When a zirconium dopant on a niobium site (Zr_Nb) in ilmenite lithium metaniobate is calculated with the study of a defect in HSE06 (with r2SCAN's lattice and size correction), the donor level below the CBM (HSE06) is 4.25 eV, the HSE06 defect acceptor level above the VBM is 1.36 eV and the min(ET − EV, EC − ET) for the deepest defect level in HSE06 is 1.36 eV. We ran the study of a defect in HSE06 (with r2SCAN's lattice and size correction) on a sodium dopant on a strontium site (Na_Sr) in strontium zinc tungstate (Sr2ZnWO6) in No. 14 and found that its donor level below the CBM (HSE06) is 3.75 eV, its HSE06 defect acceptor level above the VBM is 0.92 eV and its min(ET − EV, EC − ET) for the deepest defect level in HSE06 is 0.92 eV. When a tellurium dopant on a germanium site (Te_Ge) in Cd2Ge2As3P in No. 5 is calculated with the study of a defect in HSE06 (with r2SCAN+rVV10's lattice and size correction), the donor level below the CBM (HSE06) is 0.14 eV and the min(ET − EV, EC − ET) for the deepest defect level in HSE06 is 0.35 eV. We ran a hydrogen-like model (on r2SCAN+rVV10's band mass) on S on Sb's site in Ga7AlSb8 in F-43m (remark: a hydrogen-like estimate) and found that its donor level below the CBM (HSE06) is 0.01 eV and its min(ET − EV, EC − ET) for the deepest defect level in HSE06 is 0.01 eV. When a silicon dopant on a bismuth site (Si_Bi) in BiInTe3 in No. 11 is calculated with a hydrogen-like model (on r2SCAN+rVV10's band mass) (remark: a hydrogen-like estimate), the donor level below the CBM (HSE06) is 0.01 eV and the min(ET − EV, EC − ET) for the deepest defect level in HSE06 is 0.01 eV. When an arsenic dopant on a hafnium site (As_Hf) in cotunnite hafnium(IV) oxide is calculated with the study of a defect in HSE06 (with r2SCAN's lattice and size correction), the donor level below the CBM (HSE06) is 3.25 eV, the HSE06 defect acceptor level above the VBM is 1.75 eV and the min(ET − EV, EC − ET) for the deepest defect level in HSE06 is 1.75 eV. We ran the study of a defect in HSE06 (with r2SCAN's lattice and size correction) on a gallium dopant on a magnesium site (Ga_Mg) in wolframite-type magnesium molybdate in No. 13 and found that its donor level below the CBM (HSE06) is 0.63 eV and its min(ET − EV, EC − ET) for the deepest defect level in HSE06 is 0.63 eV. We ran the study of a defect in HSE06 (with r2SCAN's lattice and size correction) on a tellurium dopant on a tantalum site (Te_Ta) in barium metatantalate (BaTa2O6) in No. 162 and found that its donor level below the CBM (HSE06) is 2.48 eV, its HSE06 defect acceptor level above the VBM is 3.49 eV and its min(ET − EV, EC − ET) for the deepest defect level in HSE06 is 2.48 eV. When a chlorine dopant on an oxygen site (Cl_O) in cubic lanthanum sesquioxide is calculated with the study of a defect in HSE06 (with r2SCAN's lattice and size correction), the donor level below the CBM (HSE06) is 0.64 eV and the min(ET − EV, EC − ET) for the deepest defect level in HSE06 is 0.64 eV. When Ge vacancy in Zn2GeTe4 in I-4 is calculated with the study of a defect in HSE06 (with r2SCAN+rVV10's lattice and size correction), the donor level below the CBM (HSE06) is 0.56 eV, the HSE06 defect acceptor level above the VBM is 0.81 eV and the min(ET − EV, EC − ET) for the deepest defect level in HSE06 is 0.48 eV. We ran the study of a defect in HSE06 (on r2SCAN's structures) on a chromium dopant on a silicon site (Cr_Si) in wurtzite carborundum and found that its donor level below the CBM (HSE06) is 3.14 eV, its HSE06 defect acceptor level above the VBM is 2.32 eV and its min(ET − EV, EC − ET) for the deepest defect level in HSE06 is 0.85 eV. When a sulfur dopant on an antimony site (S_Sb) in NdSb3Se6 in No. 11 is calculated with the study of a defect in HSE06 (in r2SCAN+rVV10's lattice) (remark: 4f levels left out), the donor level below the CBM (HSE06) is 1.04 eV, the HSE06 defect acceptor level above the VBM is 0.10 eV and the min(ET − EV, EC − ET) for the deepest defect level in HSE06 is 0.10 eV. When a hydrogen interstitial (H_i) in Li2BaSnS4 in No. 121 is calculated with the study of a defect in HSE06 (with r2SCAN's lattice and size correction), the donor level below the CBM (HSE06) is 1.30 eV, the HSE06 defect acceptor level above the VBM is 2.32 eV, the min(ET − EV, EC − ET) for the deepest defect level in HSE06 is 1.30 eV and the formation energy of interstitial H⁺ at the valence band maximum (HSE06, relative to H2 gas) is -0.21 eV. We ran a hydrogen-like model (on r2SCAN+rVV10's band mass) on a hydrogen interstitial (H_i) in ordered Mg0.25Hg0.75Se in No. 215 (remark: a hydrogen-like estimate) and found that its donor level below the CBM (HSE06) is 0.00 eV and its min(ET − EV, EC − ET) for the deepest defect level in HSE06 is 0.00 eV. We ran the study of a defect in HSE06 (with r2SCAN's lattice and size correction) on a chlorine interstitial (Cl_i) in Lu2O2(O2) in No. 12 and found that its donor level below the CBM (HSE06) is 4.79 eV, its HSE06 defect acceptor level above the VBM is 1.19 eV and its min(ET − EV, EC − ET) for the deepest defect level in HSE06 is 1.19 eV. We ran the study of a defect in HSE06 (with r2SCAN's lattice and size correction) on a fluorine interstitial (F_i) in Li2TaNbO6 in No. 146 and found that its donor level below the CBM (HSE06) is 2.68 eV, its HSE06 defect acceptor level above the VBM is 2.47 eV and its min(ET − EV, EC − ET) for the deepest defect level in HSE06 is 2.47 eV. We ran a hydrogen-like model (on r2SCAN's band mass) on a tin dopant on a gallium site (Sn_Ga) in ordered Ga0.75Al0.25N in No. 6 (remark: a hydrogen-like estimate) and found that its donor level below the CBM (HSE06) is 0.04 eV and its min(ET − EV, EC − ET) for the deepest defect level in HSE06 is 0.04 eV. We ran the study of a defect in HSE06 (with r2SCAN's lattice and size correction) on a scandium dopant on a titanium site (Sc_Ti) in Ga2Ti2O7 in No. 14 and found that its donor level below the CBM (HSE06) is 3.52 eV, its HSE06 defect acceptor level above the VBM is 1.62 eV and its min(ET − EV, EC − ET) for the deepest defect level in HSE06 is 1.62 eV. We ran the study of a defect in HSE06 (with r2SCAN's lattice and size correction) on an iridium dopant on a magnesium site (Ir_Mg) in anti-bixbyite trimagnesium dinitride and found that its donor level below the CBM (HSE06) is 1.17 eV, its HSE06 defect acceptor level above the VBM is 2.33 eV and its min(ET − EV, EC − ET) for the deepest defect level in HSE06 is 1.17 eV. We ran the study of a defect in HSE06 (with r2SCAN's lattice and size correction) on a niobium dopant on a scandium site (Nb_Sc) in cubic pyrochlore scandium digermanate and found that its donor level below the CBM (HSE06) is 2.34 eV, its HSE06 defect acceptor level above the VBM is 5.38 eV and its min(ET − EV, EC − ET) for the deepest defect level in HSE06 is 2.53 eV. When a titanium dopant on a cadmium site (Ti_Cd) in CdGa4P4S in No. 160 is calculated with the study of a defect in HSE06 (with r2SCAN's lattice and size correction), the donor level below the CBM (HSE06) is 1.31 eV and the min(ET − EV, EC − ET) for the deepest defect level in HSE06 is 1.02 eV. When a molybdenum dopant on an indium site (Mo_In) in InAl2N3 in No. 36 is calculated with the study of a defect in HSE06 (in r2SCAN's lattice), the donor level below the CBM (HSE06) is 0.03 eV and the min(ET − EV, EC − ET) for the deepest defect level in HSE06 is 1.51 eV. When a tantalum dopant on a bismuth site (Ta_Bi) in BiInS3 in No. 11 is calculated with the study of a defect in HSE06 (in r2SCAN+rVV10's lattice), the donor level below the CBM (HSE06) is 0.20 eV and the min(ET − EV, EC − ET) for the deepest defect level in HSE06 is 0.47 eV. When Ga on Cd's site in Cd8Te7Se in F-43m is calculated with a hydrogen-like model (on r2SCAN+rVV10's band mass) (remark: a hydrogen-like estimate), the donor level below the CBM (HSE06) is 0.01 eV and the min(ET − EV, EC − ET) for the deepest defect level in HSE06 is 0.01 eV.